Simulation summary

compound	case	theory	remark	result
(benzene)(1,3-cyclohexadiene)ruthenium adsorbed on hydroxylated α-Al2O3(0001), with 15.3 bridging OH per nm²	coverage 0.73 per nm², intact	r2SCAN+rVV10	not checked against measurements	adsorption energy (negative if bound) -0.84 eV
MoCl5 adsorbed on bare α-quartz SiO2(0001), closed by siloxane bridges	coverage 0.70 per nm², intact	r2SCAN+rVV10	not checked against measurements	adsorption energy (negative if bound) -0.43 eV
CO2 adsorbed on β-Si3N4(0001) with 6.0 F and 6.0 NH per nm²	coverage 0.67 per nm², intact	ωB97M-V//r2SCAN+rVV10	not checked against measurements	adsorption energy (negative if bound) -0.25 eV
InMe3 adsorbed on Si(111), with one CH3 on each top Si atom	coverage 0.87 per nm², intact	ωB97M-V//r2SCAN+rVV10	not checked against measurements	adsorption energy (negative if bound) -0.52 eV
aniline adsorbed on chlorinated monoclinic HfO2(-111), with 2.3 terminal Cl and 6.9 bridging Cl per nm²	coverage 0.76 per nm², intact	RPBE-D3//r2SCAN+rVV10	not checked against measurements	adsorption energy (negative if bound) -0.61 eV
atomic Br adsorbed on TiN(111), with a full layer of NH in the places of the next N	coverage 1.08 per nm²	vdW-DF2	not checked against measurements; an idealized termination	adsorption energy (negative if bound) -2.33 eV; E_ads (vs. ½ Br₂) -1.27 eV
BuSH adsorbed on diamond(100)-(2×1), with one H on each dimer atom	coverage 0.99 per nm², intact	RPBE-D3//r2SCAN+rVV10	not checked against measurements	adsorption energy (negative if bound) -0.46 eV
SiH2Cl2 adsorbed on Ni/Si-terminated NiSi(111) precovered with 0.6 iPr-dad per nm²	1.54 nm² cell, iPr-dad: 1,4-diisopropyl-1,4-diazabutadiene	r2SCAN+rVV10//rev-vdW-DF2	the same calculation in rev-vdW-DF2 missed its lab check on clean surfaces	adsorption energy E_ads (negative = bound) -0.47 eV
CH₃C(CH₃)NH/Rh(111) adsorption system	-	optB88-vdW//rev-vdW-DF2	the same calculation in rev-vdW-DF2 missed its lab check	adsorption energy E_ads (negative = bound) -1.58 eV; formation energy (gas-phase references: CH₄, NH₃, H₂) 1.51 eV
MoF₆ on H-precovered Mo(110) (10.7 H/nm²)	1.12 nm² cell	rev-vdW-DF2	this method missed its lab check on clean surfaces; a bond is so stretched that an adsorbate may be little more than its pieces; an adsorbed state may be short-lived; a ligand has nearly left the adsorbed molecule	adsorption energy E_ads (negative = bound) -2.17 eV
SiH₃F/Ir(211) adsorption system	-	optB88-vdW//rev-vdW-DF2	the same calculation in rev-vdW-DF2 missed its lab check; some starts fell apart, so it may be short-lived	adsorption energy E_ads (negative = bound) -0.39 eV; formation energy (gas-phase references: HF, SiH₄, H₂) -1.56 eV
Ru(C2H5)Cp(CO)2 adsorbed on Ru(0001) precovered with 1.3 (Cp) per nm²	1.59 nm² cell	r2SCAN+rVV10//rev-vdW-DF2	the same calculation in rev-vdW-DF2 missed its lab check on clean surfaces	adsorption energy E_ads (negative = bound) -3.23 eV; ΔE_ads relative to the clean surface (positive = weaker adsorption) 0.08 eV